ωB97X-D3(BJ) gives an intermediate in the gas-phase protonolysis reaction Pt(CH₃O)F₅ + CH₃OH → Pt(CH₃O)₂F₄ + HF (triplet, whose only reacting bonds are the old Pt-F and the new H-F) a Pt-F distance (bond that the reaction breaks) of 2.11 Å, a Pt-F Mayer bond order (bond that the reaction breaks) of 0.35, a H-O distance (bond that the reaction breaks) of 6.28 Å, a H-O Mayer bond order (bond that the reaction breaks) of 0.00, a Pt-O distance (bond that the reaction forms) of 4.23 Å and a Pt-O Mayer bond order (bond that the reaction forms) of 0.00.